Simulation summary

Li4IBr3 (Pm-3m) by PET-OMAD-S (machine-learned potential) → polycrystalline transverse sound velocity 2.131 km/s, elastic-constant Debye temperature TD 253.3 K